atomic H adsorbed on Mo(110) precovered with 1.7 PhMe per nm², 1.75 nm² cell by rev-vdW-DF2 (remark: the search may have missed a lower arrangement of the layer) -> shortest bond from adsorbate H to surface Mo 1.94 Å